Calculated properties

[HSE06 + SOC] AlxGa1−xAs (x = 0.3125)/AlAs1−xPx (x = 0.3125), coherently strained to (001)-oriented GaAs: conduction band offset of AlAs0.6875P0.3125 with respect to Al0.3125Ga0.6875As = -0.297 eV, valence band offset of Al0.3125Ga0.6875As with respect to AlAs0.6875P0.3125 = 0.509 eV, calculated bandgap of Al0.3125Ga0.6875As = 1.718 eV, calculated bandgap of AlAs0.6875P0.3125 = 1.930 eV
[HSE06 + SOC] In0.3125Ga0.6875P/In0.0625Ga0.9375As on Al0.5625Ga0.4375As(001): conduction band offset of In0.0625Ga0.9375As with respect to In0.3125Ga0.6875P = -0.345 eV, valence band offset of In0.3125Ga0.6875P with respect to In0.0625Ga0.9375As = -0.410 eV, calculated bandgap of In0.3125Ga0.6875P = 1.939 eV, calculated bandgap of In0.0625Ga0.9375As = 1.184 eV